BLYP run on Ni3Fe (I4/mmm) finished: density of states within about 0.2 eV of the Fermi level = 1.013 states/eV per atom, mean Fermi velocity = 2.356 10⁵ m/s, spin polarisation near the Fermi level = -68.45 %, largest spin moment on one atom = 2.771 μB [measured: Ni3Fe (Cu3Au type, Pm-3m): ordered moment 2.99 μB (for Fe, ordered state)]